Computed values

1. trigonal GaAlBP3 in P3m1, at 16 GPa: hybrid DFT (HSE06) calculated E_g 1.2 eV
2. LuGeBi in Cmcm, on the lattice of YGeBi: PBEsol+U+D3(BJ) calculated E_g 0.0 eV